Task: estimate the rev-vdW-DF2 result for the sublimation 1/2 Al2(NMe2)4(Me)2(s) → AlC5H15N2(g) (disordered molecular solid treated as ordered, P21/c symmetry, primitive cell of 4 formula units, packing assumed from the corresponding gallium compound) (remark: this method missed its lab check on differences between like compounds; this functional's sublimation energies depend on the pseudopotentials).
Answer: static sublimation energy (no vibrations) 156.4 kJ/mol and sublimation enthalpy at 298 K (estimated as the static energy minus 2RT) 151.5 kJ/mol